CaZnP (C2/m), at 300 K by r2SCAN -> frequency below which heat is carried in 100 nm grains (50%) 73 cm-1, frequency below which heat is carried in 100 nm grains (90%) 191 cm-1